Computed values

KRhSe₂ (space group R3̄m), uniaxial strain ε = -1% along [0001]
functional: hybrid DFT (HSE06)
unit cell dimension a: 3.836 Å
unit-cell parameter c: 21.29 Å
mass per unit volume: 5.508 g/cm^3
average nearest-neighbor distance ⟨dNN⟩: 2.696 Å
minimum first-shell distance around Se: 2.518 Å
maximum distance from Se to its first-shell neighbors: 2.518 Å